Pt2AgCu2In (space group P3m1) was studied in PBEsol, where its volume per atom equals 15.1 Å3/atom. In4GaPAs4 (space group Imm2) was studied in vdW-DF2, where its volume per atom equals 30.3 Å3/atom.